Within LDA, SnSeTe (P3m1) (at 2 GPa) is found to have a D(E_F) of 0.504 states/eV per atom and a ⟨v_F⟩ of 8.016 10⁵ m/s.
Within PBEsol, In2NAs (P3m1) (ε_biax = -1.5% in the (10-10) plane, all other strains zero) is found to have a N(E) within ~0.2 eV of E_F of 0.187 states/eV per atom, an E_strained − E_unstrained of 5.877 meV per atom and a ⟨σ_∥⟩ (tension positive) of -2.938 GPa.